| Compound | Symmetry | System | Theory | Result |
|---|---|---|---|---|
| LaGdO2Se | No. 156 | - | HSE06 hybrid DFT | largest on-site spin moment 6.855 Bohr magnetons |
| LaNbO4 | I41/a | +1.5% biaxial strain in the (001) plane | DFT (PBEsol) | energy difference ΔE with respect to the unstrained lattice 4.593 meV atom⁻¹; mean in-plane normal stress in the tension-positive convention 3.550 GPa |